amorphous Si89B11 at 2.267 g/cm³ by r2SCAN with HSE06's shift (remark: a learned potential made the glass; this method failed a lab check: refractive index) -> n (λ = 633 nm) 4.204
amorphous Sb30Si18Ge10Te42 by r2SCAN with HSE06's shift (remark: a learned potential made the glass; this method failed a lab check: Tauc gap, between like materials) -> calculated optical band gap (Tauc) 0.598 eV
amorphous Sb40As22Te38 by r2SCAN with HSE06's shift (remark: a learned potential made the glass) -> n (λ = 1550 nm) 5.224
a-Si₂₅.₂Al₁₄.₂O₃₈.₂N₂₂.₄ by a learned potential -> mass per unit volume 2.761 g cm⁻³, number density of atoms 82.46 atoms/nm³, mean coordination number (CN) of cations 4.088